Computed values

- Nb₆Mo₅Ge(001) [Immm, #71], 13.5 Å film: r2SCAN DOS within ~0.2 eV of E_F 0.763 states/eV per atom
- Ti5Sb3, (101) film, about 7 Å thick, with Hf for the outermost Ti: r2SCAN DOS within ~0.2 eV of E_F 0.880 states/eV per atom
- Ga₈P₆AsSb [Amm2, #38], V_Ga⁰ (next to 1 As, 2 P and 1 Sb), 32-atom cell: HSE06 theoretical widest band gap in the vicinity of the Fermi level 0.512 eV, theoretical HOMO-LUMO gap 0.000 eV
- MgSc2SnO6 [R3], Cu substituting for Mg, 1 in 4: PBEsol net magnetic moment of the simulation cell (spin only) 1 μ_B, largest local spin magnetic moment μ_spin 0.626 μ_B
- vanadium metal [Im3̄m, #229], Sb_V, 1 in 32: PET-OMat-S (machine-learned potential) substitutional energy -0.5 eV
- Ta₂NbCN₂ [P3m1, #156], B_N (next to 6 Ta), 1 in 8: r2SCAN unit-cell parameter a 2.998 Å, lattice parameter c 8.614 Å, ⟨d⟩ from the doped site to its 6 NNs 2.259 Å, relative change in mean atomic volume 1.446 %
- Ag4TeO4S [P213], Se substituting for S, 1 in 4: LDA (remark: doubtful: it includes the strain energy of another functional's geometry) substitutional energy 3.5 eV
- CrNi₃S₄ [P4̄3m, #215], Bᵢ⁰, 32-atom cell: r2SCAN DOS within ~0.4 eV of E_F 0.529 states/eV per atom, spin polarisation near the Fermi level -33.25 %, net magnetic moment of the simulation cell (spin only) 6.111 μ_B, largest local spin magnetic moment μ_spin 0.532 μ_B
- Au5Ag [P-6m2], Pt substituting for Ag, 1 in 4: MACE-MPA-0 (machine-learned potential) substitutional energy 0.2 eV
- YSc6InN8 [R3m], neutral N vacancy (site 8 of 8), 48-atom cell, from the pure elements: MACE-MPA-0 (machine-learned potential) E_form 3.3 eV
- Ta7Mo [R-3m]: EAM (force field) volume 18 Å3/atom
- Y₂AgZn₄Al₃ [C222, #21], Co_Zn (site 2 of 3), 1 in 12: PBEsol DOS within ~0.4 eV of E_F 0.486 states/eV per atom
- FeZn₂ [Cmcm, #63]: PBEsol net spin moment 0.7 μ_B/atom
- TiSiC₂(010) [Pmc2₁, #26], 11.9 Å film: PBEsol+DMFT largest paramagnetic-state d-shell local moment at long times 0.029 μ_B, maximum equal-time d-shell moment 1.454 μ_B
- Hf₃VIr₁₂ [P4/mmm, #123], Au_Ir (site 2 of 5), 1 in 24: r2SCAN+SOC DOS within ~0.4 eV of E_F 0.589 states/eV per atom
- TaNb₂Mo₅(100) [I4/mmm, #139], 6.7 Å film: HSE12s work function φ 4.7 eV